First-principles data

compound; symmetry; theory; result
Ni(IO3)2; P21; r²SCAN shifted to the HSE06 gap; "nb(589 nm) 1.92; index of refraction at 13° to the a-axis for a wavelength of 589 nm 2.12; refractive index at 14° from [001] at a wavelength of 589 nm 2.13"
triclinic Cu1 O12 Pu3 Rb4; #1; r²SCAN+U; "fully spin-polarised energy range at the top of the valence band 0.03 eV; absolute difference between majority- and minority-spin CBM energies 0.34 eV"
monoclinic H6 I2 N2 Sr1; #12; r²SCAN+rVV10; me* 0.39 m_0
tetragonal Bi2 Ge2 Pd1 Pt7; #139; r2SCAN meta-GGA; "NN Pt–Ge separation 2.42 angstrom; NN Pd–Pt separation 2.77 angstrom; NN Pt–Bi separation 2.81 angstrom"
monoclinic Co1 La1 Zn1; #12; r2SCAN meta-GGA; "Co quadrupolar coupling constant CQ (absolute value) 50.4 MHz; maximum cobalt nuclear quadrupole resonance (NQR) frequency 10.6 MHz; principal EFG component Vzz at the Zn site 5.16 ×10²¹ V/m²; zinc electric field gradient (EFG) asymmetry parameter 0.15; Zn quadrupolar coupling constant CQ (absolute value) 15.2 MHz; maximum zinc nuclear quadrupole resonance (NQR) frequency 4.54 MHz"
orthorhombic C2 Cs2 Cu1 O6; #43; HSE06 hybrid DFT; calculated energy gap 3.6 eV
cubic antiperovskite Ba3SbN; Pm-3m; r²SCAN+rVV10; formation enthalpy -1.1 eV/atom
La4Sb3O4; Amm2; r2SCAN meta-GGA; "number of electrons in occupied 5p states per Sb atom 3.6; normalized first moment of the occupied Sb 5p projected density of states about EF -2.09 eV; number of electrons in occupied 2p states per O atom 4.7; normalized first moment of the occupied O 2p projected density of states about EF -4.03 eV"
tetragonal Pt6 Rh1 Sb1; #123; r2SCAN meta-GGA; net spin moment 0.0 μ_B/atom
orthorhombic Ga4 Ir1 Y1; #63; r2SCAN meta-GGA; "number of electrons in occupied 4d states per Y atom 2.1; normalized first moment of the occupied Y 4d projected density of states about EF -2.76 eV; number of electrons in occupied 5d states per Ir atom 8.1; normalized first moment of the occupied Ir 5d projected density of states about EF -3.09 eV; number of electrons in occupied 4s states per Ga atom 1.1; normalized first moment of the occupied Ga 4s projected density of states about EF -6.59 eV"
C10H14ClNO3; P21; r²SCAN+rVV10; "stiffness matrix element C11 18.0 GPa; stiffness matrix element C12 10.4 GPa; stiffness matrix element C13 10.8 GPa; stiffness matrix element C22 22.0 GPa; stiffness matrix element C23 6.6 GPa; stiffness matrix element C33 21.6 GPa"
full-Heusler Ni2HfSn; #225; r2SCAN meta-GGA; "3d-projected local density of states at the Fermi level per eV per nickel atom 0.49; 5d-projected local density of states at the Fermi level per eV per hafnium atom 0.55; 5s-projected local density of states at the Fermi level per eV per tin atom 0.015; 5p-projected local density of states at the Fermi level per eV per tin atom 0.20"
trigonal C1 N1 S2 Zr4; #164; r2SCAN meta-GGA; "principal EFG component Vzz at the C site 0.45 ×10²¹ V/m²; carbon electric field gradient (EFG) asymmetry parameter 0.00; principal EFG component Vzz at the N site 0.06 ×10²¹ V/m²; nitrogen electric field gradient (EFG) asymmetry parameter 0.00; N quadrupolar coupling constant CQ (absolute value) 0.031 MHz; maximum nitrogen nuclear quadrupole resonance (NQR) frequency 0.023 MHz"
monoclinic Ga4 Sn1 Zn4; #12; r2SCAN meta-GGA; "first-neighbor distance r(Zn–Zn) 2.56 angstrom; first-neighbor distance r(Ga–Ga) 2.58 angstrom; NN Zn–Sn separation 2.80 angstrom"
RbVS3; Cmc21; r²SCAN+rVV10; energy offset between the first and second valence bands 0.17 eV
hexagonal Pd2 Sc3 Zn3; #189; r2SCAN meta-GGA; "shear modulus G 29.6 GPa; Young's modulus (Y) 80.3 GPa; Poisson's ratio ν 0.36; density 6.28 g cm⁻³; bulk modulus 93.3 GPa; universal anisotropy index A^U 0.30"
tetragonal Cu1 Mg2 Pt9; #123; r2SCAN meta-GGA; "width of the energy range where the principal components of Re ε differ in sign 0.00 eV; average interband ε₂ between 800 and 2500 nm 48"
monoclinic Al4 Mn3 Si2; #5; r2SCAN meta-GGA; density of states at the Fermi level 0.42 per eV per atom
cubic Gd1 Rh1 Te1; #216; r2SCAN meta-GGA; "hull distance 0.0 meV per atom; atomization energy per atom 5.12 eV/atom; density 9.19 g cm⁻³; E_form (SOC) -1.203 eV/atom"
monoclinic Er2 La1 Te6 Tl3; #12; r²SCAN+rVV10 shifted to the HSE06 gap; "nb(589 nm) 3.42; index of refraction at 5° to the a-axis for a wavelength of 589 nm 3.42; refractive index at 589 nm for light polarized nearly perpendicular to the ab plane 3.47"
monoclinic Bi1 Cl8 K1 Pb2; #10; r²SCAN+rVV10; energy offset between the first and second valence bands 0.58 eV
tetragonal Al1 Ga1 Na2 Se4; #82; r²SCAN+rVV10; "principal EFG component Vzz at the Ga site 3.07 ×10²¹ V/m²; gallium electric field gradient (EFG) asymmetry parameter 0.00; Ga quadrupolar coupling constant CQ (absolute value) 12.7 MHz; maximum gallium nuclear quadrupole resonance (NQR) frequency 6.35 MHz; principal EFG component Vzz at the Al site 1.44 ×10²¹ V/m²; aluminum electric field gradient (EFG) asymmetry parameter 0.00"
trigonal Ga1 Li1 P2 Se6; #163; r²SCAN+SOC; "valence-band spin-splitting energy 0.00 meV; α (VB spin splitting) 0.00 eV Å; spin-splitting energy ΔE (CB) 0.00 meV; spin-splitting coefficient αCB 0.00 eV Å"
tetragonal Ir3 Mg2 Ni1 Sn4; #115; r2SCAN meta-GGA; "principal EFG component Vzz at the Mg site 1.63 ×10²¹ V/m²; magnesium electric field gradient (EFG) asymmetry parameter 0.06; Mg quadrupolar coupling constant CQ (absolute value) 7.86 MHz; maximum magnesium nuclear quadrupole resonance (NQR) frequency 2.36 MHz; principal EFG component Vzz at the Ni site 0.71 ×10²¹ V/m²; nickel electric field gradient (EFG) asymmetry parameter 0.00"